{"formula": "O vacancy near the interface of SiO2 on relaxed Si0.25Ge0.75(001)", "case": "z = 1.5 Å into a-SiO2 (z = 0 at interface 1), bonding neighbors: 2 Si", "xc": "TASK", "remark": "one site in one model; one charge is only metastable; not converged with the cell's size; the same calculation in HSE06 missed its lab check", "+2/+1 trap level above the Si0.25Ge0.75 valence band edge [eV]": -0.72, "+2/0 trap level above the Si0.25Ge0.75 valence band edge [eV]": -1.56}